First-principles data

## Ba$_{3}$O$_{8}$V$_{2}$ (R$\bar{3}$m), uniaxial strain ε = +1% along [1$\bar{1}$00]
LAK results
photon energy at which the absorption coefficient reaches 10 μm⁻¹: 4.403 eV
reflectance at 589 nm: 12.44 %
n(589 nm): 2.090
optical extinction coefficient at a wavelength of 589 nm: 0.000
n(193 nm): 2.074
optical extinction coefficient at a wavelength of 193 nm: 0.780

## BeMnS$_{2}$ (I$\bar{4}$2d)
r²SCAN results
photon energy at which the absorption coefficient reaches 10 μm⁻¹: 3.070 eV
reflectance at 589 nm: 20.01 %
n(589 nm): 2.619
optical extinction coefficient at a wavelength of 589 nm: 0.000
n(193 nm): 2.374
optical extinction coefficient at a wavelength of 193 nm: 1.300

## Sc4TeSe5 (C2)
GW (G0W0@HSE06) results
photon energy at which the absorption coefficient reaches 10 μm⁻¹: 2.684 eV
reflectance at 589 nm: 30.11 %
n(589 nm): 3.432
optical extinction coefficient at a wavelength of 589 nm: 0.001
n(193 nm): 2.033
optical extinction coefficient at a wavelength of 193 nm: 2.066

## hexagonal delafossite CuO$_{2}$Y, (0001) plane strained biaxially by -3%
r2SCANh results
photon energy at which the absorption coefficient reaches 10 μm⁻¹: 3.936 eV
reflectance at 589 nm: 13.47 %
n(589 nm): 2.159
optical extinction coefficient at a wavelength of 589 nm: 0.000
n(193 nm): 1.661
optical extinction coefficient at a wavelength of 193 nm: 0.442

## O$_{4}$SnSr$_{2}$ (P4$_{2}$/ncm), uniaxial strain ε = +1% along [001]
PBEsol0 results
photon energy at which the absorption coefficient reaches 10 μm⁻¹: 6.128 eV
reflectance at 589 nm: 8.393 %
n(589 nm): 1.816
optical extinction coefficient at a wavelength of 589 nm: 0.000
n(193 nm): 2.166
optical extinction coefficient at a wavelength of 193 nm: 0.207

## Kr (Fm-3m), at 2 GPa
LDA results
photon energy at which the absorption coefficient reaches 10 μm⁻¹: 7.901 eV
reflectance at 589 nm: 6.487 %
n(589 nm): 1.683
optical extinction coefficient at a wavelength of 589 nm: 0.000
n(193 nm): 1.907
optical extinction coefficient at a wavelength of 193 nm: 0.000
measured: Kr (solid, Fm-3m) at ambient pressure: refractive index = 1.367 (at 589 nm, 67 K)

## Pd2PtHg2O8 (C2/m)
r²SCAN results
photon energy at which the absorption coefficient reaches 10 μm⁻¹: 1.628 eV
reflectance at 589 nm: 31.12 %
n(589 nm): 3.252
optical extinction coefficient at a wavelength of 589 nm: 0.899
n(193 nm): 1.021

## NaBe2Zn2P3 (R3m), R3m order with 67% unlike pairs
HSE06 results
photon energy at which the absorption coefficient reaches 10 μm⁻¹: 2.766 eV
reflectance at 589 nm: 27.27 %
n(589 nm): 3.186
optical extinction coefficient at a wavelength of 589 nm: 0.001
n(193 nm): 1.950
optical extinction coefficient at a wavelength of 193 nm: 3.043